Computed values

When Pca2_1-phase Hf0.5Zr0.5O2(001) (polar axis c, bare, lowest termination found, mean of both sides, with O²⁻ added on the polarization's positive face and O²⁻ taken off on its negative one) is calculated with r2SCAN+rVV10 (remark: not checked against measurements), the surface energy is 2.22 J/m².
We ran PBEsol + Boltzmann transport with a constant mean free path on Zr5Ge3 (P63/mcm) (r2SCAN structure) (remark: the same calculation in r2SCAN missed its lab check) and found that its ordinary weak-field Hall coefficient at 295 K (negative if electron-like) (field along a) is -1.73 ×10⁻¹⁰ m³/C, its ordinary weak-field Hall coefficient at 295 K (negative if electron-like) (field along c) is 7.94 ×10⁻¹⁰ m³/C and its ordinary weak-field Hall coefficient at 295 K (negative if electron-like) (averaged over directions) is 1.49 ×10⁻¹⁰ m³/C.
When the reaction Hf(OtBu)4 → C16H35HfO4* + H* (by C-H scission; Hf(OtBu)4 = tetrakis(tert-butoxo)hafnium) at a full inhibitor layer of pyridine (bound by pyridine → C5H4N* + ½ H2; 4.7 per nm²) on pristine Cu(111) (lateral cell area 1.48 nm², under 10 Pa of gas) is calculated with transition-state theory on optB88-vdW//r2SCAN+rVV10 (remark: not checked against measurements; a higher saddle may lie on the way; the inhibitors move aside, over an unknown barrier; with estimated vibrations), the Arrhenius activation energy of the reaction from the adsorbed state (250 °C) is 3.17 eV, the log10 of the rate constant of the reaction from the adsorbed state in s⁻¹ (250 °C) is -19.0, the log10 of the reverse rate constant in s⁻¹ (250 °C) is 9.5 and the log10 of the reaction probability per collision (250 °C) is -29.6.
We ran HSE06 on an As substitutional (AsC) in C (Fd-3m) (charge 0, spin 1/2, about C3v symmetry, nucleus: C with 4 C at 1.54 Å, 6.13 Å from the atom with the most spin) (remark: the cell is far too small for this state) and found that its principal ¹³C hyperfine value (smallest in size) is 23.8 MHz, its principal ¹³C hyperfine value (middle in size) is 23.8 MHz, its principal ¹³C hyperfine value (largest in size) is 23.8 MHz and its core-polarization part of the isotropic ¹³C hyperfine coupling is 0.62 MHz.
We ran harmonic transition-state theory on rev-vdW-DF2 on SiH3N(CH3)2* dissociation to SiH2N(CH3)2* + H* on Si-terminated PtSi(011) (cell axes ordered b < a < c) (remark: this method missed its lab check on barriers; DFT didn't follow the whole path) and found that its log10 of the forward rate constant in s⁻¹ (200 °C) is 8.7, its log10 of the forward rate constant in s⁻¹ (300 °C) is 9.3, its log10 of the forward rate constant in s⁻¹ (400 °C) is 9.7, its log10 of the backward rate constant in s⁻¹ (300 °C, per site at unit coverages) is 0.3 and its log10 of the reaction probability per collision from the gas (300 °C) is 0.0.
When planar-constrained hexagonal h-GaN with 33.3% of the cations replaced by La (pinned to the wurtzite polymorph's (0001) surface mesh, biaxial in-plane strain of +2%, cation disorder from a single Ga32La16N48 SQS) is calculated with r2SCAN+rVV10, the effective coordination number of Ga is 3.4, the mean bond length of Ga is 1.925 Å, the effective coordination number of La is 4.0, the mean bond length of La is 2.368 Å, the effective coordination number of N is 2.5 and the mean bond length of N is 1.943 Å.
When an ordered monolayer of the alkene C12H7F17 (Si-H* + R-CH=CH2 → Si-CH2CH2R*, R = 1H,1H,2H,2H-perfluorodecyl) on Si(111), with one H on each top Si atom (3.13 molecules per nm², 2 per cell) is calculated with optB88-vdW on rev-vdW-DF2 geometries (remark: not checked against measurements), the reaction energy per molecule (from the uncoated surface and the gas, negative if favourable) is -2.53 eV.
We ran transition-state theory on r2SCAN+rVV10 on the reaction Si-C + H2O → Si-OH + H-C of one molecule with one Si-C bond in amorphous silicon oxycarbide with 9% C and no H (modelled as Si42C10O64) (at one 2.05 Å bond picked for a low transition state, with the attacked Si bonded to 2 O and 2 C, and the leaving C to 4 Si at angles of 100°, 101° and 113° to the bond) (remark: not checked against measurements; the glass is a bond-switching model; may be several orders of magnitude too high; no tunnelling or back reaction) and found that its log10 of the rate constant in s⁻¹ (once the molecule is beside the bond, 25 °C) is -1.7 and its log10 of the rate per bond in s⁻¹ (in equilibrium with the gas at 1 bar, 25 °C) is -2.1.
When Pca21-phase HfO2 doped with 6.25% La and 6.25% Y (cation-site basis) and containing 3.12% compensating O vacancies (O-site basis) (fully relaxed, one Hf28La2Y2O62 special quasirandom structure (SQS), single-domain, x_1 along the long axis and x_3 along P, with P referenced to fluorite) is calculated with r2SCAN (remark: not checked against measurements), the piezoelectric constant e33 is -0.86 C/m², the piezoelectric constant e31 is -0.57 C/m², the piezoelectric constant e32 is -1.02 C/m², the piezoelectric constant e15 is -0.03 C/m² and the piezoelectric constant e24 is 0.75 C/m².
When the reaction GaF3(CO)(g) + e⁻ → GaF2(CO)⁻(g, weakly bound fragment complex) + F(g) is calculated with ωB97M-V//ωB97X-D3(BJ) (remark: not checked against measurements), the thermochemical threshold energy at 0 K is 2.45 eV.
We ran PBEsol on Pt on the Ti site (PtTi) in rock-salt TiC (Fm-3m) (remark: not checked against measurements) and found that its change in formation energy at a hydrostatic volume change of -1.5% is 30 meV, its change in formation energy at a hydrostatic volume change of +1.5% is -27 meV, its change in formation energy at -2% biaxial strain in the (001) plane is 77 meV, its change in formation energy at +2% biaxial strain in the (001) plane is -42 meV, its change in formation energy at -1% strain under uniaxial stress along [100] is 14 meV and its change in formation energy at +1% strain under uniaxial stress along [100] is -10 meV.
We ran LAK on r2SCAN geometries on a Zn atom (bonded to 5 O; to 4 O without the defect; 3.63 Å from the defect) at interstitial H (charge -1; as H on metal; nearest metals Zn at 1.7 Å, In at 1.9 Å, Ga at 3.1 Å, Ga at 3.4 Å and Zn at 3.4 Å) in InGaZnO4 (amorphous, low density, 5.53 g/cm³) (remark: such values missed their lab check; a learned potential made the glass; usually not the lowest form at this charge) and found that its quadrupole coupling C_Q of ⁶⁷Zn is -26.2 MHz.